Q: What does PBEsol give for the (112̄0) facet of manganese monoselenide (MnSe) (space group #194) (5.6-Å-thick slab) (remark: not the ground state)?
A: The mean distance to the nearest neighbour is 2.474 Å, the distance between the film's outermost nuclei is 3.970 Å and the shortest distance between two atoms is 2.466 Å.

Task: estimate the HSE06+D3(BJ) result for neutral Vac_Ga in GaAlSeS (space group #164) (32-atom simulation cell, with respect to the elemental phases) (remark: doubtful: it includes the strain energy of another functional's geometry).
Answer: formation energy 2.26 eV

Task: estimate the PBEsol result for CaAg₂Se₂ (space group #164).
Answer: elastic constant C13 43.08 GPa, elastic constant C33 90.07 GPa, elastic constant C44 25.54 GPa, Poisson's ratio (Hill average) 0.326, longitudinal speed of sound in a polycrystal 3.886 km/s and transverse speed of sound in a polycrystal 1.973 km/s

Q: What does OFR2 give for the (101) surface of Cr8Rh (space group I4/mmm) (8.1 Å film)?
A: The density of states within about 0.2 eV of the Fermi level is 1.108 states/eV per atom.

Task: estimate the LDA result for a (001)-oriented CuTeSe surface (space group #198) (6.3-Å-thick slab).
Answer: density of states within about 0.2 eV of the Fermi level 0.835 states/eV per atom

Q: What does r2SCAN give for a (010)-oriented Li₃OsO₄ surface (space group #12) (7.2-Å-thick slab) (remark: not the ground state)?
A: The mean distance to the nearest neighbour is 1.899 Å, the distance between the film's outermost nuclei is 8.162 Å and the shortest distance between two atoms is 1.727 Å.

Q: What does HSE06 give for neutral Bi_Te in La₂BiTe (space group #141) (32 atoms per supercell)?
A: The density of states within about 0.4 eV of the Fermi level is 0.357 states/eV per atom.

Q: What does PBEsol give for MgPd₂Ag₆ (space group #12)?
A: The density of states within about 0.2 eV of the Fermi level is 0.272 states/eV per atom.

Task: estimate the r2SCAN result for a (001)-oriented Fe₄PdNi₇ surface (space group #2) (12.3-Å-thick slab).
Answer: net magnetic moment 1.47 μB per atom

Q: What does LDA give for Ga_Sb in Pd₂InSb (space group #187) (1 out of 8)?
A: The density of states within about 0.4 eV of the Fermi level is 0.477 states/eV per atom.

Q: What does PET-OMAD-S (machine-learned potential) give for Ba₂GeO₂Te₂ (space group #11)?
A: The volume is 25.3 Å³ per atom.

Q: What does PET-MAD-S 1.6 (machine-learned potential) give for Fr₂SbAs₂ (space group #12)?
A: The volume is 47.2 Å³ per atom.